First-principles data

According to DFT-PBEsol, the (11-1) face of Au2SiSe3 (#9) has a surface energy per unit area of 0.22 J/m^2.
At the DFT-r2SCAN level, the (010) face of SrMgSiO4 (#62) shows a surface energy per unit area of 1.07 J/m^2.